Simulation summary

The ligand transfer F* + SnCl2 → Cl* + SnFCl, which hands Cl to a top Si atom (originally bonded to 3 O and 1 F) on crystalline SiO₂ in the α-cristobalite form, (101) face, with 4.9 F atoms/nm² (1.63 nm² supercell) was studied in ωB97M-V//r2SCAN+rVV10 with a CCSD(T) cluster correction (remark: r2SCAN+rVV10 missed its lab check on barriers; a lower path may exist), where its activation barrier (from the adsorbed state) equals 1.37 eV, its transition-state energy (relative to the separated reactants) equals 0.86 eV, its reverse barrier (from the adsorbed products) equals 0.53 eV and its overall barrier (largest rise from any state to a later one, desorption included) equals 1.37 eV. Within rev-vdW-DF2//r2SCAN+rVV10, the etch step CF3I(g) → CF3 (on 1 Ge) + I (on 1 Ge) (CF3I breaking its C-I bond) on bare Ge(111), with adatoms and rest atoms (2×2) (cell area 1.66 nm²) (remark: not checked against measurements) is found to have an activation barrier (from the adsorbed state) of 0.51 eV, a transition-state energy (relative to the separated reactants) of 0.07 eV and a reverse barrier of 1.84 eV.